La2 Sb2 Y1 in P4/mbm | r2SCAN+rVV10 | formation energy per atom -1.23 eV atom⁻¹
LaCoO3 (lanthanum cobalt oxide) in C2/c | r2SCAN+U | first-neighbor distance r(Co–O) 1.88 Å | first-neighbor distance r(La–O) 2.46 Å